| Crystal | Space group | Theory | Remark | Result |
|---|---|---|---|---|
| Li4SrAs2 | R-3m | PBEsol | - | elastic constant C$_{13}$ 10.82 GPa; elastic constant C$_{33}$ 85.63 GPa; elastic constant C$_{44}$ 26.60 GPa; Hill-averaged Poisson ratio 0.167; polycrystalline P-wave velocity 5.021 km/s; transverse elastic wave velocity in the polycrystal 3.176 km/s |
| ScCd$_2$ | #191 | BEEF-vdW | - | elastic constant C$_{13}$ 30.97 GPa; elastic constant C$_{33}$ 93.40 GPa; elastic constant C$_{44}$ 23.24 GPa; Hill-averaged Poisson ratio 0.276; polycrystalline P-wave velocity 3.876 km/s; transverse elastic wave velocity in the polycrystal 2.157 km/s |
| ZrRh2Li | P4/mmm | PBEsol | - | elastic constant C$_{13}$ 134.0 GPa; elastic constant C$_{33}$ 223.3 GPa; elastic constant C$_{44}$ 72.41 GPa; Hill-averaged Poisson ratio 0.321; polycrystalline P-wave velocity 5.277 km/s; transverse elastic wave velocity in the polycrystal 2.712 km/s |
| Ti$_2$Pt | #139 | PBEsol | - | elastic constant C$_{13}$ 137.1 GPa; elastic constant C$_{33}$ 235.7 GPa; elastic constant C$_{44}$ 104.1 GPa; Hill-averaged Poisson ratio 0.305; polycrystalline P-wave velocity 5.215 km/s; transverse elastic wave velocity in the polycrystal 2.762 km/s |
| InAl$_3$S$_4$ | #186 | rVV10 | - | elastic constant C$_{13}$ 12.50 GPa; elastic constant C$_{33}$ 40.85 GPa; elastic constant C$_{44}$ 9.27 GPa; Hill-averaged Poisson ratio 0.267 |
| In$_2$BiTe | #166 | LDA | - | elastic constant C$_{13}$ 43.27 GPa; elastic constant C$_{33}$ 75.18 GPa; elastic constant C$_{44}$ 32.64 GPa; Hill-averaged Poisson ratio 0.318; polycrystalline P-wave velocity 3.190 km/s; transverse elastic wave velocity in the polycrystal 1.649 km/s |
| La$_2$ZnO$_4$ | #139 | PBEsol | - | elastic constant C$_{13}$ 63.88 GPa; elastic constant C$_{33}$ 210.1 GPa; elastic constant C$_{44}$ 39.82 GPa; Hill-averaged Poisson ratio 0.315; polycrystalline P-wave velocity 5.607 km/s; transverse elastic wave velocity in the polycrystal 2.914 km/s |
| Si$_3$Ge$_{11}$ | #160 | PBEsol | - | elastic constant C$_{13}$ 30.46 GPa; elastic constant C$_{33}$ 159.3 GPa; elastic constant C$_{44}$ 47.23 GPa; Hill-averaged Poisson ratio 0.211; empirical-model Hv 7.939 GPa; polycrystalline P-wave velocity 5.507 km/s |
| In2Al5P7 | R3m | PBEsol | - | elastic constant C$_{13}$ 44.54 GPa; elastic constant C$_{33}$ 154.1 GPa; elastic constant C$_{44}$ 35.84 GPa; Hill-averaged Poisson ratio 0.282; empirical-model Hv 6.180 GPa; polycrystalline P-wave velocity 6.529 km/s |
| YMn2O6 | P-31m | r2SCAN | - | elastic constant C$_{13}$ 119.7 GPa; elastic constant C$_{33}$ 214.2 GPa; elastic constant C$_{44}$ 76.26 GPa; largest single-site spin moment (m$_{max}$) 2.297 μB; Hill-averaged Poisson ratio 0.328; polycrystalline P-wave velocity 7.348 km/s |
| LaYGeSe | R3m | PBEsol | - | elastic constant C$_{13}$ 50.97 GPa; elastic constant C$_{33}$ 104.7 GPa; elastic constant C$_{44}$ 57.58 GPa; directionally averaged bare plasma frequency 1.973 eV; ħω_p,ab 2.127 eV; Drude plasma energy ħω_p along the c axis 1.622 eV |
| Co2CrTe4 | P-42m | rVV10 | not the ground state | elastic constant C$_{13}$ 21.38 GPa; elastic constant C$_{33}$ 35.43 GPa; elastic constant C$_{44}$ 7.87 GPa; largest single-site spin moment (m$_{max}$) 0.881 μB; Hill-averaged Poisson ratio 0.338 |